Simulation summary

## Sc2Mg in Cmcm
r²SCAN+rVV10 results
crystal density: 2.66 g cm⁻³
ΔE vs. competing phases: 7 meV/atom
atomization energy per atom: 3.44 eV/atom
D(E_F): 0.88 per eV per atom

## PaMoO5 in C2/c
r2SCAN results
magnetization M: 0.00 μB per atom